DFT results

| formula | symmetry | theory | volume [Å³ per atom] |
|---|---|---|---|
| hexagonal In2IrMg4Ni | P-6m2 | r²SCAN | 18.9 |